We ran mTASK on MgAg2TiSe4 (100) in I-4 (14.8 Å thick film) and found that its conduction band minimum below the vacuum level is 4.90 eV.

We ran CAM-B3LYP on a Ge dopant on a Ga site (site 5 of 7) in ordered Ga0.875Al0.125Te0.5Se0.5 in P3m1 (substituted fraction x = 1/21) (remark: doubtful) and found that its net spin magnetization integrated over the cell is 1 Bohr magnetons.

When a neutral Sb-site vacancy in GeBi2Sb2Te7 in P-3m1 (periodic cell with 36 atoms) is calculated with r2SCAN+rVV10, the mean outward displacement of first-shell atoms from the defect site is 0.035 Å and the largest host-atom relaxation distance is 0.217 Å.

When La3Pt3Ni (100) in Imm2 (6.0 Å thick film) is calculated with HSE06 hybrid DFT, the theoretical E_gap is 0.00 eV.

When a Mn dopant on a Ti site in Ti3Sn in Pm-3m (substituted fraction x = 1/24) is calculated with r2SCAN meta-GGA (remark: doubtful: the cells may be in different spin or electronic states, so their differences needn't come from the stated change), the average of the 12 shortest interatomic distances from the doping site is 2.927 Å and the relative change in volume per atom is 1.123 %.

We ran DFT (PBEsol) on RhNiGe4 in C2/m and found that its atomic volume is 16.0 A^3/atom.

We ran r2SCAN meta-GGA on TiV2NiSi2 in R-3m and found that its E_f is -0.07 eV atom⁻¹.

We ran r2SCAN meta-GGA on a neutral Nb-site vacancy (14-fold site) in Nb8Mn in I4/mmm (periodic cell with 27 atoms) (remark: doubtful) and found that its density of states within about 0.4 eV of the Fermi energy is 1.108 states/eV per atom.

We ran r2SCAN meta-GGA on LaYCN2O2 in P3m1 and found that its unit-cell edge length a is 3.858 Å and its lattice parameter c is 8.302 Å.

We ran EAM (force field) on Zr6Fe7 in R-3m and found that its atomic volume is 15.0 A^3/atom.

We ran SevenNet-l3i5 (machine-learned potential) on HfSn2SiO8 in Immm and found that its Hill-averaged shear modulus G_H is 88.87 GPa, its Hill-averaged Young's modulus is 231.0 GPa, its largest normal-mode wavenumber at the simulation cell's Brillouin-zone center is 813.4 cm^-1, its mixing enthalpy with respect to Immm Sn3SiO8 and Immm Hf3SiO8 is 15.76 meV atom⁻¹, its Poisson's ratio (Hill) is 0.299 and its longitudinal sound velocity v_l (polycrystalline) is 6.716 km s⁻¹.

When Hf2MnRh in P4/mmm is calculated with PBEsol+DMFT, the largest long-lived d-shell local moment in the paramagnetic state is 0.104 Bohr magnetons, the largest instantaneous d-shell moment m_inst is 1.732 Bohr magnetons and the ratio of the quasiparticle effective mass to the band mass is 1.125.